{"formula": "one rhodium atom incorporated on the cobalt sublattice of CoSi2 at 3.8 Å below the Co/Si-terminated (110) face", "xc": "RPBE on rescaled rev-vdW-DF2 geometries", "remark": "the same calculation in rev-vdW-DF2 missed its lab check on pure metals", "substitution energy (Rh taken from solid Rh, Co returned to ferromagnetic solid Co) [eV]": -0.06}
{"formula": "Zr_Mo in the outermost atomic layer of Mo(111)", "xc": "rev-vdW-DF2", "remark": "this method missed its lab check on pure metals", "substitution energy (Zr taken from solid Zr, Mo returned to solid Mo) [eV]": -1.06, "segregation energy (from the like site 5.2 Å deep, negative if this site is favored) [eV]": -1.12}
{"formula": "amorphous W4N with one W atom replaced by Pt", "case": "mean over sites", "xc": "PBEsol on r2SCAN geometries", "remark": "not checked against measurements; a learned potential made the glass", "substitution energy (against bulk Pt and bulk W) [eV]": -0.34}
{"formula": "amorphous Ru37Ta37N26 with one Ta atom replaced by Ge", "case": "mean over sites", "xc": "RPBE on r2SCAN geometries", "remark": "not checked against measurements; a learned potential made the glass; only 2 sites gave a value", "substitution energy (against bulk Ge and bulk Ta) [eV]": 2.01}
{"formula": "single Cu_Ti substitution 2.2 Å below the (100) surface of TiN", "xc": "r2SCAN+rVV10 on rescaled rev-vdW-DF2 geometries", "remark": "the same calculation in rev-vdW-DF2 missed its lab check on pure metals", "substitution energy (Cu taken from solid Cu, Ti returned to solid Ti) [eV]": 4.26, "segregation energy (from the like site 4.2 Å deep, negative if this site is favored) [eV]": -0.35}
{"formula": "Ag-substituted ScSi(010) (Sc-terminated, one Sc → Ag, site depth 4.8 Å)", "case": "axes c < a < b", "xc": "rev-vdW-DF2", "remark": "this method missed its lab check on pure metals", "substitution energy (Ag taken from solid Ag, Sc returned to solid Sc) [eV]": 2.52}
{"formula": "Ta substituted for one Si atom 5.1 Å below the Si-terminated C49-TiSi2(021) surface", "case": "axes a < c < b", "xc": "rev-vdW-DF2", "remark": "this method missed its lab check on pure metals; the real surface would probably be partly covered by its own adatoms", "substitution energy (Ta taken from solid Ta, Si returned to solid Si) [eV]": 2.25}
{"formula": "one arsenic atom incorporated on the titanium sublattice of TiSi at 5.1 Å below the Si/Ti-terminated (210) face", "case": "axes b < c < a", "xc": "rev-vdW-DF2", "remark": "this method missed its lab check on pure metals", "substitution energy (As taken from gaseous AsH3 minus 3/2 H2, Ti returned to solid Ti) [eV]": 3.04}
{"formula": "Zn_Ta in ε-TaN(10-11) (N termination, site depth 3.7 Å)", "xc": "rev-vdW-DF2", "remark": "this method missed its lab check on pure metals", "substitution energy (Zn taken from solid Zn, Ta returned to solid Ta) [eV]": 3.97}
{"formula": "Sb on Ti's site in amorphous TiSi", "case": "mean over sites", "xc": "RPBE on r2SCAN geometries", "remark": "not checked against measurements; a learned potential made the glass", "substitution energy (against bulk Sb and bulk Ti) [eV]": 2.06}
{"formula": "one iridium atom incorporated on the titanium sublattice of Ti5Si3 at 3.8 Å below the Si/Ti-terminated (0001) face", "xc": "rev-vdW-DF2", "remark": "this method missed its lab check on pure metals", "substitution energy (Ir taken from solid Ir, Ti returned to solid Ti) [eV]": -0.23}
{"formula": "Nb in place of one Cu atom 5.4 Å below the Cu(100) surface", "xc": "rev-vdW-DF2", "remark": "this method missed its lab check on pure metals", "substitution energy (Nb taken from solid Nb, Cu returned to solid Cu) [eV]": 1.10}
{"formula": "Hf-substituted NiAl(100) (Al-terminated, one Al → Hf, site depth 5.7 Å)", "xc": "BEEF-vdW on rescaled rev-vdW-DF2 geometries", "remark": "the same calculation in rev-vdW-DF2 missed its lab check on pure metals; the clean slab may be magnetic", "substitution energy (Hf taken from solid Hf, Al returned to solid Al) [eV]": 0.91}
{"formula": "amorphous W64B20N16 with one W atom replaced by Zn", "case": "mean over sites", "xc": "r2SCAN", "remark": "not checked against measurements; a learned potential made the glass", "substitution energy (against bulk Zn and bulk W) [eV]": 0.96}
{"formula": "Mg on Pd's site in amorphous Pd80Si20", "case": "mean over sites", "xc": "RPBE on r2SCAN geometries", "remark": "not checked against measurements; a learned potential made the glass", "substitution energy (against bulk Mg and bulk Pd) [eV]": -0.78}
{"formula": "amorphous W50Si20N30 with one W atom replaced by Ta", "case": "mean over sites", "xc": "r2SCAN", "remark": "not checked against measurements; a learned potential made the glass", "substitution energy (against bulk Ta and bulk W) [eV]": -1.22}
{"formula": "amorphous Ti47N33O20 with one Ti atom replaced by Pd", "case": "mean over sites", "xc": "r2SCAN", "remark": "not checked against measurements; a learned potential made the glass", "substitution energy (against bulk Pd and bulk Ti) [eV]": 3.44}
{"formula": "amorphous Ta50Si20N30 with one Ta atom replaced by Y", "case": "mean over sites", "xc": "r2SCAN", "remark": "not checked against measurements; a learned potential made the glass", "substitution energy (against bulk Y and bulk Ta) [eV]": -0.19}
{"formula": "amorphous Ru37Ta37N26 with one Ru atom replaced by Pd", "case": "mean over sites", "xc": "r2SCAN", "remark": "not checked against measurements; a learned potential made the glass; only 2 sites gave a value", "substitution energy (against bulk Pd and bulk Ru) [eV]": 0.17}
{"formula": "one bromine atom incorporated on the ruthenium sublattice of RuAl at 2.1 Å below the Al/Ru-terminated (110) face", "xc": "rev-vdW-DF2", "remark": "this method missed its lab check on pure metals", "substitution energy (Br taken from gaseous HBr minus ½ H2, Ru returned to solid Ru) [eV]": 2.84, "segregation energy (from the like site 4.2 Å deep, negative if this site is favored) [eV]": -0.52}
{"formula": "amorphous Ti35Al15N50 with one Ti atom replaced by Y", "case": "mean over sites", "xc": "PBEsol on r2SCAN geometries", "remark": "not checked against measurements; a learned potential made the glass", "substitution energy (against bulk Y and bulk Ti) [eV]": 0.13}
{"formula": "H-substituted TaSi2(10-12) (Si-terminated, one Si → H, site depth 0.4 Å)", "case": "H sits at the side of the vacancy, whose formation is included", "xc": "r2SCAN+rVV10 on rescaled rev-vdW-DF2 geometries", "remark": "the same calculation in rev-vdW-DF2 missed its lab check on pure metals", "substitution energy (H taken from gaseous ½ H2, Si returned to solid Si) [eV]": 0.31, "segregation energy (from the like site 4.2 Å deep, negative if this site is favored) [eV]": -2.15}
{"formula": "amorphous ZrB2 with one Zr atom replaced by Bi", "case": "mean over sites", "xc": "r2SCAN", "remark": "not checked against measurements; a learned potential made the glass", "substitution energy (against bulk Bi and bulk Zr) [eV]": 4.87}
{"formula": "one palladium atom incorporated substitutionally on the silicon sublattice of tetragonal MoSi2 at 4.5 Å below the Mo/Si-terminated (110) surface", "xc": "r2SCAN+rVV10 on rescaled rev-vdW-DF2 geometries", "remark": "the same calculation in rev-vdW-DF2 missed its lab check on pure metals", "substitution energy (Pd taken from solid Pd, Si returned to solid Si) [eV]": 2.59}
{"formula": "Sc substituting for one Si atom at a depth of 1.4 Å in Si-terminated RhSi(011) (MnP structure)", "case": "axes b < a < c", "xc": "BEEF-vdW on rescaled rev-vdW-DF2 geometries", "remark": "the same calculation in rev-vdW-DF2 missed its lab check on pure metals", "substitution energy (Sc taken from solid Sc, Si returned to solid Si) [eV]": 0.87, "segregation energy (from the like site 4.2 Å deep, negative if this site is favored) [eV]": -0.06}
{"formula": "Si in place of one Ni atom 5.2 Å below the ferromagnetic Ni(100) surface", "xc": "rev-vdW-DF2", "remark": "this method missed its lab check on pure metals", "substitution energy (Si taken from solid Si, Ni returned to ferromagnetic solid Ni) [eV]": -1.60}
{"formula": "amorphous Ir45Ta55 with one Ir atom replaced by Zr", "case": "mean over sites", "xc": "r2SCAN", "remark": "not checked against measurements; a learned potential made the glass; only 2 sites gave a value", "substitution energy (against bulk Zr and bulk Ir) [eV]": 1.21}
{"formula": "Zn in place of one Si atom 3.3 Å below the Ni/Si-terminated NiSi(010) surface", "case": "axes b < a < c", "xc": "rev-vdW-DF2", "remark": "this method missed its lab check on pure metals", "substitution energy (Zn taken from solid Zn, Si returned to solid Si) [eV]": 0.64, "segregation energy (from the like site 5.0 Å deep, negative if this site is favored) [eV]": -0.06}
{"formula": "amorphous Ni50Zr50 with one Ni atom replaced by Mg", "case": "mean over sites", "xc": "RPBE on r2SCAN geometries", "remark": "not checked against measurements; a learned potential made the glass; only 2 sites gave a value", "substitution energy (against bulk Mg and bulk Ni) [eV]": 1.89}
{"formula": "Re on W's site in amorphous W39Si23N38", "case": "mean over sites", "xc": "RPBE on r2SCAN geometries", "remark": "not checked against measurements; a learned potential made the glass", "substitution energy (against bulk Re and bulk W) [eV]": 0.34}
{"formula": "amorphous Ta4N with one Ta atom replaced by Hf", "case": "mean over sites", "xc": "r2SCAN", "remark": "not checked against measurements; a learned potential made the glass", "substitution energy (against bulk Hf and bulk Ta) [eV]": -0.04}
{"formula": "substitutional Ir at a site 2.2 Å below the Rh(111) surface", "xc": "r2SCAN+rVV10 on rescaled rev-vdW-DF2 geometries", "remark": "the same calculation in rev-vdW-DF2 missed its lab check on pure metals; the slab may have a lower magnetic state", "substitution energy (Ir taken from solid Ir, Rh returned to solid Rh) [eV]": -0.08, "segregation energy (from the like site 4.3 Å deep, negative if this site is favored) [eV]": 0.00}